Computed values

GaN(10-10), with one F on each top Ga and one H on each top N, etch step *GaF + HF(g) → *GaF-F + H (on 1 N) (HF splitting its H-F bond), 0.99 nm² cell | RPBE//r2SCAN+rVV10 (remark: not checked against measurements; a higher saddle may lie on the way; the saddle covers only a later part of the step) | activation energy E_a with respect to the adsorbed reactant state 2.13 eV | transition-state energy relative to the separated reactants 1.93 eV
OH-terminated m-ZrO2(-111) (4.5 bridging OH nm⁻²), surface Zr atom (bonded to 6 O, and to N of the adsorbate; 1.4 Å below the adsorbate-free surface's top heavy atom) beside intact adsorbed Hf(NMe2)4, coverage 0.75 × 10¹⁴ cm⁻² | r2SCAN+rVV10 (remark: a bond of the surface opens) | smallest bond length d(Zr–O) 2.07 Å | longest Zr–O bond 2.30 Å | bond length between surface Zr and adsorbate N 2.42 Å
amorphous In-Ga-O with In:Ga = 2:1, O atom (bonded to 2 In and 1 Ga; to 3 In and 1 Ga without the defect; 2.14 Å from the defect) at an O vacancy (charge +2; the missing O was bonded to 2 In and 1 Ga; nearest metals Ga at 2.1 Å, In at 2.3 Å, In at 2.4 Å, In at 3.4 Å and In at 3.6 Å) | r²SCAN (remark: such values missed their lab check; a learned potential made the glass) | ¹⁷O QCC (C_Q) 3.93 MHz | electric field gradient asymmetry parameter 0.53
SiH2I2(ads) → SiHI2(ads) + H(ads) on Si-terminated CoSi2(111), PF3-precovered at 1.8 nm⁻², surface cell area 1.12 nm² | harmonic transition-state theory on RPBE//rev-vdW-DF2 (remark: any barrier to entering the layer is left out) | log10 of the reactive sticking coefficient at 300 °C, neglecting site blocking by the layer -11.7
clean Ge(111)-2×2 with adatoms, neutral Sb atom on Ge's site, 1.66 nm² cell | rev-vdW-DF2//r2SCAN+rVV10 (remark: r2SCAN+rVV10 missed its lab check; its electronic state is in doubt) | segregation energy from the sixth atomic layer to the second atomic layer, negative if favourable -0.57 eV
amorphous In-Ga oxide (In:Ga = 1:1), Ga atom (bonded to 5 O; 3.48 Å from the defect) at an O vacancy with one H 2.1 Å away (charge -1; as H on metal; the missing O was bonded to 1 In and 2 Ga; the metals nearest to the vacant site are Ga at 1.4 Å, In at 1.7 Å, Ga at 2.5 Å, Ga at 3.4 Å and Ga at 3.4 Å) | HSE06 on r2SCAN geometries (remark: such values missed their lab check; a learned potential made the glass; the structure isn't a minimum in HSE06; metals trap two of the electrons, and in HSE06 such forms are almost never as stable as charge +1) | C_Q(⁷¹Ga) 25.3 MHz
3C-silicon carbide (F-43m), Si-site Sc, 3C, charge state 0, S = 1/2, approx. C_3v symmetry | HSE06 | integrated spin density summed over all C sites 0.86 electrons | integrated spin density summed over all Sc sites 0.11 electrons | integrated spin density summed over all Si sites 0.03 electrons
TaCl5 on wurtzite-type ZnO(10-10) bearing 3.0 singly coordinated OH, 3.0 bridging OH and 3.0 molecular H2O per nm², molecularly adsorbed at 0.75 per nm² | RPBE-D3//r2SCAN+rVV10 (remark: not checked against measurements; a bond of the surface opens) | binding energy to the surface (negative if bound) -2.16 eV
amorphous Ga2O3, O atom (bonded to 4 Ga; to 3 Ga without the defect; 2.88 Å from the defect) at an O vacancy holding two H (charge +2; as one H on metal and a hydroxyl; the missing O was bonded to 3 Ga; nearest metals Ga at 1.8 Å, Ga at 1.8 Å, Ga at 2.3 Å, Ga at 2.9 Å and Ga at 3.3 Å) | r²SCAN (remark: such values missed their lab check; a learned potential made the glass) | ¹⁷O QCC (C_Q) -3.31 MHz | electric field gradient asymmetry parameter 0.53
ordered Hf0.5Zr0.5O2 (Pc), complex formed by Zr-site Al and Hf-site Al, polar orthorhombic phase, Hf and Zr in alternate (001) planes, charge -1, spin 1/2, about C1 symmetry, nucleus: O with 2 Hf at 2.00 to 2.19 Å and 1 Zr at 2.14 Å, 2.69 Å from the atom with the most spin | HSE06 (remark: this charge is never the stable one) | ¹⁷O Fermi contact term -9.87 MHz | electron–nuclear dipolar coupling constant T for ¹⁷O (A∥ = A_iso + 2T) -8.66 MHz | ¹⁷O quadrupolar coupling constant C_Q 1.81 MHz | asymmetry parameter η 0.65 | Voronoi spin population of the atom 0.048 electrons | s-orbital spin population in the atom's PAW sphere 0.002 electrons
amorphous Ga-Zn-O with Ga:Zn = 1:2, O atom (bonded to 1 Ga and 2 Zn; 2.84 Å from the defect) at an O vacancy holding one H (charge +1; as H on metal; the missing O was bonded to 1 Ga and 3 Zn; nearest metals Zn at 1.7 Å, Zn at 2.3 Å, Zn at 2.5 Å, Zn at 2.6 Å and Ga at 3.3 Å) | r²SCAN (remark: such values missed their lab check; a learned potential made the glass; includes a lasting rearrangement of the glass) | ¹⁷O QCC (C_Q) 5.55 MHz | electric field gradient asymmetry parameter 0.24
reaction Ru(hfac)2(CO)2* → Ru(hfac)(CO)2* + hfac* on Ru(0001) precovered with 5.0 H per nm², 1.59 nm² cell, hfac: hexafluoroacetylacetonate | harmonic transition-state theory on optB88-vdW//rev-vdW-DF2 (remark: the same calculation in rev-vdW-DF2 missed its lab check on clean surfaces' barriers; the search may have missed a lower arrangement of the layer; any barrier to entering the layer is left out; DFT didn't follow the whole path; may be too fast, as any rise to the separated fragments isn't counted) | log10 of the reactive sticking coefficient at 300 °C, neglecting site blocking by the layer 0.0
monoclinic hafnium oxide, complex formed by the Hf vacancy and O-site S, ground-state structure at each charge state q | DD-r2SCAN (remark: not checked against measurements) | lowest diagonal component of the elastic dipole tensor in its principal axes, for charge state -4 and a Fermi level at the valence band edge (positive if it swells the crystal) 5.1 eV | intermediate principal component of the defect elastic dipole in charge state -4, Fermi energy at the valence-band maximum, positive for a defect that expands the host 12.2 eV | P_max(q = -4, E_F = E_VBM), largest eigenvalue of the elastic dipole tensor (positive = expansion) 26.4 eV
HfO2/SiO2/Si0.75Ge0.25(001) (channel strained to Si), O atom (bonded to 2 Si at 1.61 to 1.63 Å with an angle of 143°; 4.8 Å from the defect's centre; 1.1 Å into the amorphous SiO2 from the Si0.75Ge0.25/SiO2 interface at the channel's upper face) at a Si vacancy with added 3 H (charge 0; spin moment 1 μB; 2.9 Å into the Si0.75Ge0.25 from the Si0.75Ge0.25/SiO2 interface at the channel's upper face) in a stack | PBEsol ΔSCF on HSE06 geometries (remark: atoms' shifts narrowly missed their lab check; one small model of the interface; the alloy is an ordered stand-in; the mean of any spin-split line) | E_B(O 1s) − mean E_B(O 1s, interior of defect-free a-SiO2 on the upper channel face) -0.49 eV
gaseous V(C8H11)2 (C8H11 has SMILES CC1(C)C=C[CH-]C=C1), from the crystal with space group P21/c, 4 formula units per primitive cell | r2SCAN on an unrelaxed geometry taken from a crystal | S = 3/2 state energy relative to S = 1/2 80 kJ/mol
InGaZnO4 (amorphous, quench rate = 3 K/ps), O atom (bonded to 1 In, 1 Ga and 1 Zn; 2.64 Å from the defect) at interstitial H (charge -1; as a hydroxyl; nearest metals Zn at 2.5 Å, In at 2.5 Å, Zn at 2.5 Å, In at 2.6 Å and Zn at 2.6 Å) | r²SCAN (remark: not checked against measurements; a learned potential made the glass; it may ionize in a larger cell; metals trap two of the electrons, and in HSE06 such forms are almost never as stable as charge +1; includes a lasting rearrangement of the glass; without the cell's charged background, about 0.2 eV higher per unit of positive charge; with the core hole its sign may differ) | initial-state O 1s core-level shift (CLS) from the mean O binding energy in the defect-free film -0.21 eV | O 1s binding energy shift without final-state effects, relative to the same atom in the absence of the defect -0.40 eV